Calculated properties

wurtzite AlN [P63mc], vacancy of N, charge 0, spin 1/2, about Cs symmetry, nucleus: Al with 4 N at 1.88 to 1.90 Å, 5.89 Å from the atom with the most spin, mean of 2 alike; hybrid DFT (HSE06) (remark: the isotropic part lacks core polarization); a_iso(²⁷Al): 9.81 MHz; ²⁷Al anisotropic hyperfine constant b (A∥ = a + 2b): 1.02 MHz
corundum (Al2O3), P-on-O substitution, charge 0, spin 1/2, about C2 symmetry, nucleus: Al with 5 O at 1.78 to 2.12 Å and 1 P at 2.12 Å, 2.12 Å from the atom with the most spin, mean of 2 alike; DD-PBE0 on HSE06 geometries (remark: the isotropic part lacks core polarization); a_iso(²⁷Al): -23.4 MHz; ²⁷Al anisotropic hyperfine constant b (A∥ = a + 2b): 1.11 MHz